Simulation summary

compound & space group & case & method & remark & result \\
\hline
NbPtS₃Se & P3m1 & - & rVV10 & - & K_0 48 GPa \\
CdHg₂S₂Se & R3m & -1.5% biaxial strain in the (0001) plane & WC & - & V/N 26.2 Å^3/atom \\
Zr2RuGe2 & P4/mbm & +0.5% uniaxial strain along [110] & MACE-MPA-0 (machine-learned potential) & doubtful: it relaxed to a cell whose proportions differ from the given one's by over 8% & V/N 17.5 Å^3/atom \\
Hf2CoPd3Ge3 & Amm2 & on the lattice of Ti2CoPd3Ge3 & GGA-PBEsol & - & DOS within ~0.2 eV of E_F 0.645 states/eV per atom; near-E_F spin polarization -12.10 %; largest atomic spin magnetic moment 0.769 μ_B \\
C₆H₄N₂O & P2₁/c & - & B1WC & - & computed bandgap 3.56 eV \\
MgCdTe₂ & R3m & - & LDA & - & hole eff. mass (directional harmonic avg.) 0.236 m0 \\
CdHg2Zn2Se5 & R3m & R3m order with 12% unlike pairs & r²SCAN & - & V/N 26.6 Å^3/atom \\
BaSrSn₂F₁₂ & R3̄m & - & GGA-PBEsol & - & E_f -3.07 eV per atom \\